DFT (r2SCAN) gives RbBi(SeO$_4$)$_2$ (space group P$\bar{3}$, No. 147) a hydrostatic pressure coefficient of the energy gap of 14.5 meV/GPa, a calculated derivative of the band gap with respect to ln V of -0.22 eV, a calculated logarithmic volume derivative of the minimum direct bandgap of -0.41 eV and a bulk modulus of 15.2 GPa.
DFT (r2SCAN) predicts that BaNi$_4$Sb$_2$ (space group R$\bar{3}$m, No. 166) has a L* value of 71, an a* of 7, a b* (CIELAB color) of 7 and a colour coordinate C* (CIELAB) of 10.
r2SCAN+rVV10 gives Na$_2$HgOCl$_2$ (space group Cmcm, No. 63) a CBM effective mass of 0.72 m_e.
DFT (r2SCAN) gives SrLaC$_4$ (space group C2/m, No. 12) a σ$_{abs}$/V for a small spherical nanoparticle in water at λ = 400–700 nm of 12 μm²/μm³ and a σ$_{abs}$/V for a small spherical nanoparticle in water at λ = 700–1350 nm of 39 μm²/μm³.
DFT (r2SCAN) predicts that La$_8$CoGa$_2$ (space group C2/m, No. 12) has a magnitude of the Ga quadrupole coupling constant of 12.4 MHz and a maximum gallium nuclear quadrupole resonance (NQR) frequency of 6.62 MHz.
DFT (r2SCAN) predicts that tetragonal ZnNb4B (space group #124) has a reflectivity at 450 nm of 55 %, a reflectivity at 550 nm of 58 %, a reflectivity at 633 nm of 59 % and a reflectivity at 650 nm of 59 %.
r2SCAN+rVV10 predicts that EuCd2As2 (space group P-3m1) has a real part of the dielectric constant at a wavelength of 633 nm of 13 and an Im(ε) at 633 nm of 5.0.
DFT (r2SCAN) gives Ti$_4$CNS$_2$ (space group P$\bar{3}$m1, No. 164) a number of electrons in occupied 3p states per S atom of 4.6 and a band center ε_3p − E$_F$ of occupied S states of -5.32 eV.
DFT (r2SCAN) gives LaPt$_4$B (space group P6/mmm, No. 191) an interband ε$_2$ at 3 eV of 16 and an interband ε$_2$ at 5 eV of 7.4.
DFT (r2SCAN) gives CaAuZn2Sn (space group I4mm) a magnitude of the Zn quadrupole coupling constant of 2.72 MHz, a maximum zinc nuclear quadrupole resonance (NQR) frequency of 0.753 MHz, an electric field gradient V$_{zz}$ at Sn of 5.06 ×10²¹ V/m² and a Sn-site field-gradient asymmetry parameter of 0.00.
DFT (r2SCAN) predicts that BaCuAg (space group P-6m2) has a σ$_{abs}$/V for a small spherical nanoparticle in water at λ = 400–700 nm of 27 μm²/μm³ and a σ$_{abs}$/V for a small spherical nanoparticle in water at λ = 700–1350 nm of 7.7 μm²/μm³.
r2SCAN+U+rVV10 predicts that CsCaTiCl6 (space group C2) has a heat of formation of -2.27 eV per atom.